Simulation summary

CaEu2ReO6 in P2_1/c
functional: DFT-r2SCAN
magnetic moment: 1.50 μB/atom

RbKCuAs in P2_1/m
functional: r2SCAN+rVV10
electron effective mass: 0.42 m_e

AgRuF5 in C2/c
functional: DFT-r2SCAN
bulk over shear modulus: 1.98
longitudinal sound speed: 2.99 km/s
transverse sound speed: 1.64 km/s
mean sound speed: 1.83 km/s
Debye temperature: 216 K
minimum lattice thermal conductivity: 0.55 W/(m K)

ThHf2N4 in Cmcm
functional: DFT-r2SCAN
formation energy: -1.90 eV/atom

RbH3 in R3m
functional: DFT-r2SCAN
formation energy: -0.08 eV/atom

SrV4O8 in C2/m
functional: r2SCAN+U shifted to the HSE06 gap
refractive index at long wavelengths: 2.25
electronic permittivity: 5.08
refractive index at 589 nm: 2.50
birefringence at long wavelengths: 0.627
birefringence at 589 nm: 1.437
onset of direct absorption at 1 per μm: 1.75 eV

CaGd2O4 in Cmcm
functional: DFT-r2SCAN
elastic constant (C44): 72.0 GPa
elastic constant (C55): 4.8 GPa
elastic constant (C66): 41.5 GPa

LiThBr5 in C2/c
functional: r2SCAN+rVV10 shifted to the HSE06 gap
refractive index at 589 nm (at 52° from a): 1.83
refractive index at 589 nm (along b): 1.87
refractive index at 589 nm (at 24° from c): 1.87

Rb2NaYCl6 in P2_1/c
functional: r2SCAN+rVV10 shifted to the HSE06 gap
refractive index at long wavelengths: 1.64
electronic permittivity: 2.70
refractive index at 589 nm: 1.66
birefringence at long wavelengths: 0.003
birefringence at 589 nm: 0.003
Abbe number: 46

Nb2MoRh9 in P4/mmm
functional: DFT-r2SCAN
colour CIELAB (L*): 86
colour CIELAB (a*): -1
colour CIELAB (b*): -1
colour CIELAB (C*): 2

Hg2CdS3 in Cmc2_1
functional: r2SCAN+rVV10
mean Bader charge (Hg): 0.60 e
mean Bader charge (Cd): 0.94 e
mean Bader charge (S): -0.71 e

BaCuAuP in P4/nmm
functional: DFT-r2SCAN
wavelength (dip in reflectance): 530 nm
reflectance (dip in reflectance): 28 %